- paraelectric lithium niobate in #167, at p = 3 GPa: HSE06@PBE theoretical Eg^dir 4.647 eV; vs measured: LiNbO3 (R3c) at ambient pressure: smallest direct gap 3.9 eV (single crystal, 298 K, direct transition)
- Ga2AlAs3 in #44: GGA-PBEsol (remark: without LO-TO splitting) maximum zone-center phonon frequency (no LO-TO splitting) 356 cm⁻¹